With HSE06, we obtain for the (010) surface of Zn4SSe3 (Cm) (9.8 Å film) a surface energy of 0.38 J/m2. Calculations on the (11-20) surface of Mg7In2 (P-31m) (5.5 Å film) with PBEsol (remark: doubtful: the cells may differ in a second way, such as a distortion that only some of them made, so their differences needn't come from the stated change) yield a density of states within about 0.2 eV of the Fermi level of 0.400 states/eV per atom. With r2SCAN, we obtain for the (11-20) surface of In4GaAsSb4 (R3m) (4.5 Å film) a mean distance to the nearest neighbour of 2.682 Å, a distance between the film's outermost nuclei of 3.074 Å and a shortest distance between two atoms of 2.595 Å. Calculations on the (010) surface of Ca2AlNbO6 (P21/c) (5.4 Å film) with PBEsol yield a theoretical smallest direct gap of 3.320 eV.